Computed values

Q: What does PBEsol give for the (101) surface plane of tetragonal PdCoTi4 (P4/mmm, No. 123) (11.4 Å thin film)?
A: The net moment is 0.00 μB per atom.